First-principles data

Task: estimate the DFT-PBE result for Ni$_{5}$S$_{8}$ (space group C2/m, No. 12) (-1% equibiaxial strain in (001)).
Answer: DOS near E$_{F}$ (about ±0.4 eV) 0.577 states/eV per atom, energy relative to the unstrained structure 1.399 meV per atom and direction-averaged in-plane stress σ$_{ip}$ (positive for tension) -1.282 GPa

Q: What does PBE+D3(BJ) give for WReS2Se2 (space group Pm)?
A: The DOS near E$_{F}$ (about ±0.4 eV) is 0.384 states/eV per atom.

Q: What does DFT-r2SCAN give for Zr$_{4}$Hf$_{3}$N$_{7}$ (space group C2/m, No. 12) (+2% equibiaxial strain in (001))?
A: The DOS near E$_{F}$ (about ±0.4 eV) is 0.291 states/eV per atom, the energy relative to the unstrained structure is 14.30 meV per atom and the direction-averaged in-plane stress σ$_{ip}$ (positive for tension) is 9.626 GPa.

Task: estimate the DFT-PBEsol result for Pt4GeSi3 (space group Cm) (+6.75% shear strain between [100] and [001]).
Answer: DOS near E$_{F}$ (about ±0.4 eV) 0.253 states/eV per atom, energy relative to the unstrained structure 21.08 meV per atom and shearing stress 6.488 GPa

Task: estimate the PBE+D3(BJ) result for Sn5CuO6 (space group Pmm2).
Answer: DOS near E$_{F}$ (about ±0.4 eV) 0.175 states/eV per atom

Task: estimate the DFT-PBE result for NbMoGa10 (space group R-3).
Answer: DOS near E$_{F}$ (about ±0.4 eV) 0.245 states/eV per atom

Q: What does r2SCAN+D3(BJ) give for Hf$_{3}$Ta$_{2}$Se$_{8}$Te$_{2}$ (space group P3m1, No. 156) (P = 1.5 GPa)?
A: The DOS near E$_{F}$ (about ±0.4 eV) is 0.342 states/eV per atom.

Task: estimate the DFT-PBE result for RhNi$_{5}$Cu$_{2}$Al$_{8}$ (space group Cmmm, No. 65).
Answer: DOS near E$_{F}$ (about ±0.4 eV) 0.366 states/eV per atom